Calculations on Lu3BiO6 in R-3 with r²SCAN yield a net magnetization of 0.0 μB/atom.
With GGA-PBE, we obtain for Er2AlSi2 in Immm (remark: 4f moments left out) a net magnetization of 0.0 μB/atom.
With GGA-PBE, we obtain for Cs5MnS3I in P1 a net magnetization of 0.0 μB/atom.
Calculations on MgCuAs in P4/nmm with r2SCAN+rVV10 yield a net magnetization of 0.0 μB/atom.
Calculations on Na3UO4 in Cmmm with r2SCAN+U yield a net magnetization of 0.0 μB/atom.
Calculations on MnFe3B4 in Pm with GGA-PBE yield a net magnetization of 0.7 μB/atom.
Calculations on TiSi2O6 in I4/mmm with r²SCAN yield a net magnetization of 0.0 μB/atom.
With r2SCAN+U, we obtain for KFeO3 in P6_3/mmc a net magnetization of 0.0 μB/atom.
Calculations on CsNaHg2S3 in Pmm2 with r2SCAN+rVV10 yield a net magnetization of 0.0 μB/atom.
Calculations on NdCu2Ga6 in P4/mmm with r²SCAN (remark: 4f moments left out) yield a net magnetization of 0.0 μB/atom.
Calculations on WO3 (tungsten trioxide) in Fd-3m with GGA-PBE yield a net magnetization of 0.0 μB/atom.
Calculations on Ti2W3Si3 in P6_3/mcm with r²SCAN yield a net magnetization of 0.0 μB/atom.
With r²SCAN, we obtain for MgRu2Si in Fm-3m a net magnetization of 0.0 μB/atom.
With GGA-PBE, we obtain for ScNiBe2 in R-3m a net magnetization of 0.0 μB/atom.
Calculations on Li2Mg3GeSi in R3m with HSE yield a net magnetization of 0.0 μB/atom.
Calculations on Ta3Ni5Se in P4/nmm with r2SCAN+rVV10 yield a net magnetization of 0.0 μB/atom.